Computed values

Crystal  Symmetry  Theory  Result
Li2LuScTe4  P-3m1  HSE06  calculated direct band gap 2.16 eV
Mn3Al8O18 (manganese aluminum oxide)  P-1  r²SCAN+U  calculated direct band gap 1.67 eV
CsAlI4 (cesium aluminum iodide)  Pnma  HSEsol  calculated direct band gap 4.25 eV; ρ 3.92 g/cm^3; formation energy with respect to competing phases 14 meV/atom
SrCd4O5 (strontium cadmium oxide)  I4/m  HSE06  calculated direct band gap 2.28 eV; ρ 7.45 g/cm^3; formation energy with respect to competing phases 4 meV/atom
SrCuCrF7 (strontium copper chromium fluoride)  C2/c  HSE06  calculated direct band gap 4.38 eV
Mg2NbN3 (magnesium niobium nitride)  C2/c  HSE06  calculated direct band gap 1.77 eV; ρ 4.96 g/cm^3
K2MgS4Si  I-4  HSEsol  calculated direct band gap 4.79 eV; ρ 2.14 g/cm^3; formation energy with respect to competing phases 45 meV/atom
ilmenite-type CaO3Pb  -  r²SCANh  calculated direct band gap 3.02 eV; ρ 6.86 g/cm^3; formation energy with respect to competing phases -20 meV/atom